DFT results

HSE06-D3(BJ)//r2SCAN+rVV10 run on SiOCH model surface of methylated a-SiO2 (2.8 Si-CH3/nm², 1.4 OH/nm²), (1-ethyl-1,4-cyclohexadiene)(ethylbenzene)ruthenium adsorbed on a full inhibitor layer of bis(dimethylamino)dimethylsilane (bound by SiMe2(NMe2)2 + H* → SiC4H12N* + C2H7N; 0.7 per nm²), 1.45 nm² cell (remark: not checked against measurements; one patch of a glass that a learned potential made; the slab may have a lower form) finished: adsorption energy for molecular (undissociated) adsorption, negative if favorable = -0.80 eV
rev-vdW-DF2 run on Ni(111) with adsorbed BH2Cl (remark: this method missed its lab check on binding energies) finished: free energy of adsorption with harmonic vibrational contributions at 200 °C and 10 Pa = -0.65 eV, free energy of adsorption with harmonic vibrational contributions at 300 °C and 10 Pa = -0.39 eV, free energy of adsorption with harmonic vibrational contributions at 400 °C and 10 Pa = -0.13 eV
harmonic transition-state theory on rev-vdW-DF2 run on reaction Mo((CH3)3CN)2(C2H5)Cl* → Mo((CH3)3CN)2(C2H4)Cl* + H* on Mo(110) (remark: this method missed its lab check on barriers; a bond is so stretched that an adsorbate may be little more than its pieces) finished: log10 of the forward rate constant in s⁻¹ at 200 °C = 9.1, log10 of the forward rate constant in s⁻¹ at 300 °C = 9.6, log10 of the forward rate constant in s⁻¹ at 400 °C = 10.0
r2SCAN run on ZrO2, polar orthorhombic phase (Pca21), (101) film at +1% biaxial strain, single domain, axis 1 the long one and 3 along the polarization as counted from fluorite (remark: not checked against measurements) finished: piezoelectric tensor element e33 = -1.46 C m⁻², piezoelectric tensor element e31 = -2.26 C m⁻², piezoelectric tensor element e32 = -1.86 C m⁻², piezoelectric tensor element e15 = -0.34 C m⁻², piezoelectric tensor element e24 = 0.76 C m⁻²
ωB97X-D3(BJ) run on gaseous ZrCl(NH2)2⁻, singlet, anion of: diamidochlorozirconium finished: Zr–Cl distance = 2.434 Å, r(Zr-N) (center to ligand) = 2.067 Å, smallest chlorine–zirconium–nitrogen angle = 121 degrees, largest Cl–Zr–N bond angle = 126 degrees, N-Zr-N bond angle = 113 degrees
ωB97M-V/SMD//B3LYP-D4 run on the aqueous cleavage of the Si-Si bond of Si(OH)3-SiH3 (a cluster model of silicon) by F⁻, no further explicit waters, etchant at 1 mol/L, associative path (remark: this method missed its lab check; with so few waters the separated reactants lie too high, so the etchant seems too reactive) finished: Gibbs free energy barrier at 25 °C (largest rise from the reactants or any preceding minimum) = 17.5 kJ mol⁻¹, decadic logarithm of the Eyring–Polanyi rate per bond in s⁻¹ at 25 °C with etchant at 1 mol dm⁻³ = 9.7
r2SCAN run on a-In-Ga-O (cation ratio In:Ga = 3:1), 13 O atoms (those within 4 Å of the defect) at an O vacancy (charge +2; the missing O was bonded to 4 In; nearest metals In at 2.0 Å, In at 2.2 Å, In at 2.3 Å, In at 3.0 Å and Ga at 3.2 Å) (remark: not checked against measurements; a learned potential made the glass; without the cell's charged background, about 0.2 eV higher per unit of positive charge) finished: initial-state contribution to the mean oxygen 1s binding-energy shift from the same atoms in the absence of the defect = 0.33 eV
r2SCAN ΔSCF on r2SCAN+rVV10 geometries run on gaseous 1-dimethylamino-2-methyl-2-propanol (Hdmamp), C atom (bonded to 3 H and N; one of 2 alike), isolated molecule finished: C 1s CEBE (vs. vacuum, calibrated to one measured line) = 291.37 eV, C 1s core-level shift with respect to C bound to 4 H atoms in gaseous CH4 = 0.53 eV, initial-state component of the C 1s binding energy shift with respect to C coordinated by 4 H atoms in gaseous CH4 = 1.17 eV, final-state term of ΔBE(C 1s) vs. gas-phase CH4 (reference C bonded to 4 H) = -0.64 eV